DFT results

1. Ga2In3F9 in R-3c: HSE06 calculated electronic band gap 4.23 eV
2. NpCe2Tl2S6 in C2/m: HSE06 calculated electronic band gap 2.00 eV
3. ScAuSr2O6 in Fm-3m: HSE06 calculated electronic band gap 3.27 eV
4. Sn2MnKCl8 in P-1: HSE06 calculated electronic band gap 1.50 eV
5. Fe4YBaO7 in P2_1: HSE06 calculated electronic band gap 2.31 eV
6. Ta10SeS3 in P4mm: r²SCAN+rVV10 calculated electronic band gap 0.00 eV
7. NiSbO2Cl in P21/m: HSE06 calculated electronic band gap 3.24 eV
8. Cu4Si in Imma: HSE06 calculated electronic band gap 0.00 eV
9. Ti2NbSi in P4/mmm: r²SCAN calculated electronic band gap 0.00 eV
10. Cs3CeTh2Se6 in C2/m: HSE06 calculated electronic band gap 0.00 eV
11. RhScSr2O5 in Cmc2_1: r²SCAN calculated electronic band gap 1.36 eV
12. elpasolite CrNaK2F6: HSE06 calculated electronic band gap 5.89 eV